Within HSE, a Ga_Hg center in BeHgS₂ [R3m] (site fraction 1/13) (remark: doubtful: it includes the strain energy of another functional's geometry) is found to have a substitutional energy of -0.13 eV.

Within HSE, F substituting for N (site 1 of 2) in gamma-Nb4N3 [I4/mmm] (1 in 15) is found to have a substitutional energy of 0.93 eV.

As substituting for Se (site 2 of 9) in a sheet of HfSn4SSe9 (1 in 18) was studied in GGA-PBEsol, where its substitutional energy equals 1.96 eV.

Within GGA-PBEsol, a Ba_Cs center in Br₅Cs₂IZr [I4mm] (site fraction 1/8) is found to have a substitutional energy of -0.49 eV.